Calculated properties

Within HSE, a-La$_{2}$O$_{3}$/a-SiO$_{2}$ interface with a nearby oxygen vacancy (a-La$_{2}$O$_{3}$ side, 2.4 Å from interface 1, site with 3 La nearest neighbors) (remark: one site in one model; this method missed its lab check) is found to have an isotropic HFCC (139La) of the atom with the largest spin population, charge state -1 of 127.1 MHz.